Formula & Method & Remark & Result \\
\hline
W diffusion along the Σ7 (0001) twist grain boundary in hcp Ru & r²SCAN & this method missed its lab check & activation energy including any defect formation (along [3-1-20]) 3.47 eV; activation energy including any defect formation (along [-15-40]) 3.47 eV; activation energy in the easiest direction minus the bulk's -1.79 eV; activation energy in the easiest direction minus the bulk's, plus the segregation energy -1.93 eV \\
Th diffusion along the fcc Ir Σ3[1$\bar{1}$0](111) STGB & GGA-PBEsol & the same calculation in r2SCAN missed its lab check & activation energy including any defect formation (along [1-10]) 3.07 eV; activation energy including any defect formation (along [11-2]) 3.07 eV; activation energy in the easiest direction minus the bulk's -0.31 eV; activation energy in the easiest direction minus the bulk's, plus the segregation energy -0.52 eV \\